Computed values

amorphous oxide with a metal composition of In:Ga:Zn = 1:2:1, Ga atom (bonded to 4 O; 2.69 Å from the defect) at interstitial H (charge -1; as a hydroxyl; nearest metals Zn at 2.4 Å, Ga at 2.5 Å, Zn at 2.6 Å, Ga at 2.7 Å and Zn at 2.7 Å)
functional: DFT-r2SCAN
remark: not checked against measurements; a learned potential made the glass; it may ionize in a larger cell; metals trap two of the electrons, and in HSE06 such forms are almost never as stable as charge +1; without the cell's charged background, about 0.2 eV higher per unit of positive charge; with the core hole its sign may differ
initial-state Ga 1s binding-energy shift (relative to its element's mean in the defect-free film): -0.25 eV
initial-state Ga 1s binding-energy shift (relative to the same atom without the defect): 0.15 eV

InGaZnO₄ with an amorphous structure, Ga atom (with a share of the trapped electrons; neighbours O at 1.84, 1.88 and 1.89 Å; nearest metal In at 2.63 Å; 2.2 Å from the defect) at an O vacancy holding one H (charge -1; as H on metal; the missing O was bonded to 1 In and 3 Ga; nearest metals Ga at 2.0 Å, Ga at 2.2 Å, Ga at 2.5 Å, In at 2.5 Å and In at 2.9 Å)
functional: DFT-r2SCAN
remark: not checked against measurements; a learned potential made the glass; metals trap two of the electrons, and in HSE06 such forms are almost never as stable as charge +1; without the cell's charged background, about 0.2 eV higher per unit of positive charge; with the core hole its sign may differ
initial-state Ga 1s binding-energy shift (relative to its element's mean in the defect-free film): 0.17 eV
initial-state Ga 1s binding-energy shift (relative to the same atom without the defect): 0.06 eV

amorphous In-Ga-Zn oxide (In:Ga:Zn = 2:1:1), Ga atom (bonded to 5 O; to 4 O without the defect; 3.59 Å from the defect) at an O vacancy holding one H (charge -1; as H on metal; the missing O was bonded to 2 In and 2 Zn; nearest metals Zn at 1.5 Å, Zn at 2.1 Å, In at 2.5 Å, In at 2.5 Å and In at 2.9 Å)
functional: DFT-r2SCAN
remark: not checked against measurements; a learned potential made the glass; it may ionize in a larger cell; metals trap two of the electrons, and in HSE06 such forms are almost never as stable as charge +1; includes a lasting rearrangement of the glass; without the cell's charged background, about 0.2 eV higher per unit of positive charge; with the core hole its sign may differ
initial-state Ga 1s binding-energy shift (relative to its element's mean in the defect-free film): 0.27 eV
initial-state Ga 1s binding-energy shift (relative to the same atom without the defect): 0.15 eV

amorphous Ga2O3, Ga atom (bonded to 4 O; 2.57 Å from the defect) at interstitial H (charge -1; as a hydroxyl; nearest metals Ga at 2.5 Å, Ga at 2.6 Å, Ga at 2.6 Å, Ga at 2.7 Å and Ga at 3.0 Å)
functional: DFT-r2SCAN
remark: not checked against measurements; a learned potential made the glass; metals trap two of the electrons, and in HSE06 such forms are almost never as stable as charge +1; without the cell's charged background, about 0.2 eV higher per unit of positive charge; with the core hole its sign may differ
initial-state Ga 1s binding-energy shift (relative to its element's mean in the defect-free film): -0.02 eV
initial-state Ga 1s binding-energy shift (relative to the same atom without the defect): -0.28 eV